transition-state theory on r²SCAN+rVV10 gives the reaction O-H* + HfCp(NMe2)3 → O-Hf(C5H5)(NMe2)2* + HNMe2 (HfCp(NMe2)3 = (cyclopentadienyl)tris(dimethylamido)hafnium) at a full inhibitor layer of trimethoxy(phenyl)silane (bound by SiPh(OMe)3 + H* → SiC8H11O2* + CH4O; 2.1 per nm²) on amorphous SiO2 with 4.1 OH per nm² (1.45 nm² cell, gas at 10 Pa) (remark: not checked against measurements; an unconfirmed saddle; one patch of a glass that a learned potential made; the slab has a lower form; with estimated vibrations) a log10 of the net rate per site in s⁻¹, ignoring competing reactions (150 °C) of -10.1, a log10 of the net rate per site in s⁻¹, ignoring competing reactions (250 °C) of -9.4 and a log10 of the net rate per site in s⁻¹, ignoring competing reactions (350 °C) of -9.0.
transition-state theory on HSE06-D3(BJ)//r²SCAN+rVV10 predicts that the reaction N-H* + MoO2(acac)2 → N-MoO2(acac)* + Hacac (MoO2(acac)2 = bis(acetylacetonato)dioxomolybdenum) at a full inhibitor layer of acetylacetone (enol) (bound by Hacac + NH2* → C5H7O2* + NH3; 3.4 per nm²), less one molecule per cell, on amorphous Si3N4 film surface with NH2 and NH site densities of 4.3 and 4.3 nm⁻², respectively (1.16 nm² cell, gas at 10 Pa) (remark: not checked against measurements; crowded by its periodic images; its edge-sharing tetrahedra may be unusually reactive; one patch of a glass that a learned potential made; the slab has a lower form; with estimated vibrations) has a log10 of the net rate per site in s⁻¹, ignoring competing reactions (150 °C) of -16.4, a log10 of the net rate per site in s⁻¹, ignoring competing reactions (250 °C) of -13.8 and a log10 of the net rate per site in s⁻¹, ignoring competing reactions (350 °C) of -12.1.